DFT results

HSE06 gives an interstitial W atom (W_i) in zinc-blende BN (electrically neutral) (remark: from a small supercell, whose images affect the defect strongly) an on-site force constant of W along the softest direction of 72.5 eV/Å², an on-site IFC of W (intermediate axis) of 76.5 eV/Å² and an on-site IFC of W (stiffest axis) of 85.9 eV/Å².